Formula, Symmetry, Case, Theory, Remark, Δγ per 1% of sites (dilute random solution estimate) [mJ/m²]
ruthenium, "P6₃/mmc, #194", Al_Ru at the (0001) I1 stacking fault, DFT-r2SCAN, this method missed its lab check; the reference site may not be converged, -13.4